First-principles data

ReLa$_2$O$_5$ [I4/m, tetragonal], gap: HSE06, wavelength: 2000, pitch: 900, height: 1000 | r2SCAN+rVV10 with the gap of HSE06, with independent particles | film's refractive index n at 2000 nm: 2.30 | film's extinction coefficient k at 2000 nm: 0.00